Calculated properties

Calculations on H(i)–Li(Mg) in magnesium monoxide (MgO) (charge -1, spin 1/2, about C3v symmetry, nucleus: H with 1 Li at 1.69 Å, 3 O at 1.90 Å and 3 Mg at 1.97 Å, part of the defect and with the most spin) with PBEsol on HSE06 geometries (remark: this charge is never the stable one) yield an isotropic component of the ¹H hyperfine tensor of 1035 MHz, a ¹H dipolar hyperfine coupling T (A∥ = a_iso + 2T) of 5.81 MHz and a ∫(ρ↑ − ρ↓) dV over the atom's Voronoi cell of 0.473 electrons.

With ωB97M-V/SMD//B3LYP-D4, we obtain for the third transition state of the wet etch of Si by aqueous HF2⁻, for cleavage of the Si-Si bond of the cluster Si(OH)3-Si(SiH3)3 (3 further explicit waters, etchant at 1 mol/L, associative path; at this point: 3 H transfers) an intrinsic atomic orbital (IAO) charge on the Si center of 1.96 e and an IAO-derived partial atomic charge on the Si being displaced of -0.33 e.

With CCSD(T)//ωB97X-D3(BJ), we obtain for the gas-phase dissociative ionization e⁻ + ZnEt2(NH3) → ZnEt(NH3)⁺ + C2H5 + 2 e⁻ (remark: not checked against measurements) a thermochemical onset at 0 K of 7.88 eV.

With HSE06-D3(BJ)//r²SCAN+rVV10, we obtain for the ligand transfer F* + AlCl(CH3)2 → CH3* + AlFCl(CH3), which hands CH3 to a top Al atom (originally bonded to 6 F; already with 1 CH3 in place of as many F) on (01-12) surface of α-AlF3 at its hexacoordinate site (1.92 nm² cell) (remark: r2SCAN+rVV10 missed its lab check on barriers; a lower path may exist; the product has a lower form) a highest overall barrier between any state and a later state, with the desorption step counted of 4.19 eV.

With DD-r²SCAN, we obtain for P on Al's site in wurtzite AlN in P63mc (net spin 0 μB at charge +2 and 1 μB at charge +1) (remark: one charge is never the lowest (negative U); such barriers missed their lab check, and real ones can be far lower) a classical h⁺ capture barrier (CCD curve crossing, q_initial = +1) of 1.67 eV.

With r²SCAN+rVV10, we obtain for a shorted FeCAP made of (001)-oriented Pca21 HfO2 and Mo(110) electrodes (8 cation planes thick, bcc Mo strained to fit the film, abrupt single-domain model, polarization counted from cubic fluorite, with 1/2 N added for each outermost cation at its top interface, at the bottom electrode) (remark: this method missed its lab check; includes any change in the interface's bonding) a Φ_n(P away from electrode) − Φ_n(P toward electrode) of -0.47 eV and an effective screening length of the metal–ferroelectric interface of -0.037 Å.

With PBEsol on rescaled r²SCAN geometries, we obtain for a free-standing 0.44 nm diameter [10-10] nanowire of tantalum heminitride (Ta2N) in P-3m1 (6 atoms per repeat, as Ta4N2) (remark: this method missed its lab check on elements' work functions) a work function Φ of 3.79 eV.

With rev-vdW-DF2, we obtain for H2O adsorbed on Ru(0001) precovered with 2.0 CH2CHCHCH2 per nm² (1.02 nm² cell) (remark: this method missed its lab check on clean surfaces) an E_ads (negative if bound) of -0.46 eV and an adsorption energy relative to that on the clean surface (positive = destabilized) of 0.15 eV.

With r²SCAN-D4/SMD//B3LYP-D4, we obtain for the hydrolytic cleavage in water of the silicon–chlorine bond on a halogen-etched silicon surface modeled as a Si(SiH3)3–Cl cluster (6 further explicit waters, in pure water, direct path with no adduct) (remark: this method missed its lab check) a Gibbs energy of activation at 25 °C taken as the largest increase from the reactants or any preceding minimum of 33.9 kJ/mol and a lg(k/s⁻¹) per bond from Eyring theory in pure H2O at 25 °C of 6.9.

Calculations on the S-decorated V_O near the interface of SiO2 on the polar faces of 4H-polytype SiC (0.7 Å into the amorphous SiO2 from interface 2, the C face, (000-1), of 4H-SiC against SiO2) with TASK (remark: one site in one model; shallow levels aren't counted) yield a stable charge state across the 4H-SiC band gap of 0.00 e.

Calculations on gaseous SbMe2(OiPr) (name: isopropoxodimethylantimony) with G0W0@ωB97X-D3(BJ)//ωB97X-D3(BJ) (remark: not checked against measurements) yield an IE of occupied level 2, numbered from the top with degenerate levels merged of 9.6 eV, an IE of occupied level 3, numbered from the top with degenerate levels merged of 10.7 eV, an IE of occupied level 4, numbered from the top with degenerate levels merged of 11.0 eV, an IE of occupied level 5, numbered from the top with degenerate levels merged of 12.7 eV, an IE of occupied level 6, numbered from the top with degenerate levels merged of 12.9 eV and an IE of occupied level 7, numbered from the top with degenerate levels merged of 13.9 eV.

With hybrid DFT (HSE06), we obtain for V(O)–In(Ga) in monoclinic gallium sesquioxide (in its lowest form at each charge) (remark: not checked against measurements) a ΔE^f (q = 0, hydrostatic, ΔV/V_0 = -1.5%) of 56 meV, a ΔE^f (q = 0, hydrostatic, ΔV/V_0 = +1.5%) of -64 meV, an E_form(ε_biax = -2%) − E_form(ε_biax = 0), (001) plane, q = 0 of 3 meV, an E_form(ε_biax = +2%) − E_form(ε_biax = 0), (001) plane, q = 0 of -38 meV, a formation energy relative to the unstrained crystal at -1% strain under [100] uniaxial stress, defect charge 0 of 42 meV and a formation energy relative to the unstrained crystal at +1% strain under [100] uniaxial stress, defect charge 0 of -48 meV.

Calculations on GaAlAs2 (P-4m2) with Si on 6.25% of the As sites (1.4×10²¹ cm⁻³) (ordered alloy, periodic array of neutral dopants, at the undoped r2SCAN lattice, no spin-orbit coupling) with HSE06 on r²SCAN geometries (remark: this method missed its lab check) yield a shift of the absorption onset to higher energy on adding as many holes to the rigid bands of the undoped host of 0.389 eV, an optical m* (undoped host, RBA, same hole density p) of 0.494 m_0 and an unscreened plasma energy E_p for an equal density of holes in the frozen band structure of the undoped crystal of 1.95 eV.

Calculations on an ordered monolayer of the phosphonic acid C6H2F5O3P (R-PO(OH)2 → RPO3H* + ½ H2, R = pentafluorophenyl) on bare TiN(100) (3.74 molecules per nm², 2 per cell) with optB88-vdW on rev-vdW-DF2 geometries (remark: not checked against measurements) yield a reaction energy per molecule relative to the uncoated surface and gas-phase molecules (negative = favorable) of -3.86 eV.

Calculations on the reaction Co(iPr-dad)2* → Co(iPr-dad)* + iPr-dad* on Co/Si-terminated CoSi(100) precovered with 15.4 Si per nm² (1.56 nm² cell, iPr-dad: 1,4-diisopropyl-1,4-diazabutadiene) with harmonic transition-state theory on rev-vdW-DF2 (remark: this method missed its lab check on clean surfaces' barriers; the barrier may be far too high, as the path may not begin at the reactant's lowest pose; the surface itself rearranges; the layer is metastable; only an estimate, as no saddle converged) yield a log10 of the reactive sticking coefficient at 300 °C of 0.0.

With binary-encounter-Bethe (BEB) theory on G0W0 levels//ωB97X-D3(BJ), we obtain for gaseous SeBr(NH2) (name: amidobromoselenium) (remark: not checked against measurements) a ⟨σ_ion v⟩ for Maxwellian electrons at kT_e = 2 eV of 5.4e-16 m³/s, a ⟨σ_ion v⟩ for Maxwellian electrons at kT_e = 3 eV of 3.8e-15 m³/s, a ⟨σ_ion v⟩ for Maxwellian electrons at kT_e = 5 eV of 2.1e-14 m³/s and a ⟨σ_ion v⟩ for Maxwellian electrons at kT_e = 10 eV of 9.6e-14 m³/s.